r²SCAN+rVV10 gives As2O3Te2Cl8 (space group P-43m, no. 215) a formation energy of -0.92 eV per atom.
PBEsol predicts that Ti2Au2Al (space group I4/mmm, no. 139) has a formation energy of -0.42 eV per atom.
r²SCAN gives Ba3CdIn2 (space group P-3m1, no. 164) a formation energy of -0.47 eV per atom.
r²SCAN predicts that α-bismuth tetratitanate has a formation energy of -2.75 eV per atom.
r²SCAN gives Na2CoS2 (space group Ibam, no. 72) a formation energy of -0.98 eV per atom.
r²SCAN gives LiV3Au2H4 (space group P4/mmm, no. 123) a formation energy of -0.27 eV per atom.
r²SCAN predicts that LiSrWN3 (space group Cc) has a formation energy of -0.96 eV per atom.
In experiments on Pb3(PO4)2 (C2/c), the formation enthalpy is -2594 kJ/mol (298.15 K). r²SCAN+rVV10 gives ferroelastic lead phosphate a formation energy of -2.11 eV per atom.
r²SCAN predicts that Pt2MnAl (space group Fm-3m, no. 225) has a formation energy of -0.86 eV per atom.
r²SCAN+rVV10 predicts that IrSBr (space group Pmmn, no. 59) has a formation energy of -0.43 eV per atom.
When PdTe (P63/mmc) is measured, the formation enthalpy is -37.7 kJ/mol (kotulskite, 298.15 K). rev-vdW-DF2 gives kotulskite (PdTe) (space group P63/mmc) a formation energy of -0.34 eV per atom.
r²SCAN gives strontium hexafluorosilicate (space group Fm-3m, no. 225) a formation energy of -3.77 eV per atom.